the reaction cyclo[C(C(C)(CH2))CH(O)CHC(C)CHCH]* → cyclo[C(C(C)(CH2))CH(O)CC(C)CHCH]* + H* on Ru(0001) / RPBE//rev-vdW-DF2 / activation barrier from the adsorbed reactant 1.49 eV